Computed values

Within r2SCAN+rVV10, an N atom (in C5H16NSi, which has no bond to the surface; bonded to H, 2 C and Si; donating an H bond to O) of reacted SiMe3(NMe2) (turned into C5H16NSi (with H from the slab, with no bond to the surface)) on α-quartz SiO2(10-10) with 7.6 vicinal silanols per nm² (coverage 0.76 per nm²) (remark: other products may be lower) is found to have a r(N-H) of 1.13 Å, a r(N-C) of 1.48 Å, a r(N-Si) of 1.83 Å, a H···acceptor distance of the hydrogen bond donated to O of 1.39 Å and a height above the topmost non-hydrogen atom of the adsorbate-free surface of 2.0 Å.